| Compound | Space group | Theory | Bulk modulus B0 [GPa] |
|---|---|---|---|
| LaZr2Pd9 intermetallic | P4/mmm, no. 123 | DFT (r2SCAN) | 157 |
| post-perovskite NaIrO3 | - | DFT (r2SCAN) | 112 |
| Zr13S24 (zirconium sulfide) | P-1, no. 2 | DFT (r2SCAN) | 40 |
| germanium diphosphide | Pbam, no. 55 | r2SCAN+rVV10 | 28 |
| BaLaZn4 | P6/mmm | DFT (r2SCAN) | 40 |
| Zr2B | Cmcm | DFT (r2SCAN) | 122 |
| La3SnSb (lanthanum tin antimonide) | Cmmm, no. 65 | r2SCAN+rVV10 | 54 |
| Mn9Co7 | Pm-3m | DFT (r2SCAN) | 172 |
| Mg2ZnS3 | Cc | DFT (r2SCAN) | 65 |
| MnNiSn | F-43m | DFT (r2SCAN) | 102 |
| HfZrZn2Ga2 intermetallic | P-3m1, no. 164 | DFT (r2SCAN) | 125 |
| Ag2MgSiSe3S | Cm, no. 8 | DFT (r2SCAN) | 56 |
| CaRu4Si2 (calcium ruthenium silicide) | Cmmm, no. 65 | DFT (r2SCAN) | 178 |
| ScIr2SiB | I4mm, no. 107 | DFT (r2SCAN) | 220 |
| BaCr5Se8 | C2/m | DFT (r2SCAN) | 62 |
| Mg2Zr2Zn intermetallic | I4/mmm, no. 139 | DFT (r2SCAN) | 66 |